gas-phase reaction HfMe4 → HfMe3 + Me; CCSD(T)//PBE0-D3(BJ) (remark: not checked against measurements); BDE_298 338.5 kJ mol⁻¹
gas-phase reaction TiCl3(OEt) → TiCl3 + OEt; r²SCAN-D4//PBE0-D3(BJ) (remark: not checked against measurements); BDE_298 403.5 kJ mol⁻¹